First-principles data

Compound, Symmetry, Case, Method, Result
rhombohedral ordered Ge0.5Si0.5C, R3m, -0.5% (11-20) biaxial strain, PET-OMAD-S (machine-learned potential), total energy per atom referenced to zero strain 0.853 meV per atom; half-trace of the in-plane stress tensor (compression negative) -2.458 GPa
rhombohedral PbGe3SSe3, R3m, -, DFT-PBE, average electron effective mass 0.41 m0